| Crystal | Symmetry | System | Theory | Remark | Surface formation energy [J/m2] |
|---|---|---|---|---|---|
| (100) Ga₂Ni₂Ba surface | I4/mmm | 10.4 Å slab | HSEsol | doubtful: it includes the strain energy of another functional's geometry | 0.98 |
| AgZn2BO4 | I-42m | (100) surface, 9.5 Å film | MACE-MPA-0 (machine-learned potential) | - | 1.15 |
| (11-20) Sn₃Cu₂Au surface | R-3 | 3.6 Å slab | GGA-PBEsol | - | 0.74 |
| La3ZnN | R-3c | (11-20) surface, 14.1 Å film | r2SCAN+D3(BJ) | doubtful: it includes the strain energy of another functional's geometry | 1.15 |
| (100) VTlCs₂Se₄ surface | I-42m | 12.7 Å slab | HISS | doubtful: it includes the strain energy of another functional's geometry | 0.15 |
| (100) Fe₂CeP₂ surface | I4/mmm | 7.6 Å slab | mBEEF | doubtful: it includes the strain energy of another functional's geometry | 1.77 |
| AuInSb | F-43m | (110) surface, 4.7 Å film | WC | - | 0.56 |
| (110) Heusler GaCu₂Sc surface | - | 10.8 Å slab | GGA-PBEsol | - | 1.60 |